Calculated properties

[PBE] MgMnO2 (P3m1) (remark: not the ground state): single-crystal elastic constant C44 = 33.54 GPa, largest single-site spin moment (m_max) = 4.382 μB